Q: What does PBEsol on r²SCAN geometries give for a recoiling Si atom in Si [Fd-3m] (bonded to 4 Si, 144-atom cell at 0 K, kicked about 3° off [100], 52° from pointing at a bonded neighbour, on a line that passes 1.9 Å from the Si atom 1.4 Å ahead, one trajectory after a recoil of 15.7 eV) (remark: not checked against measurements)?
A: The potential energy over the perfect crystal's (at the trajectory's highest frame) is 11.95 eV.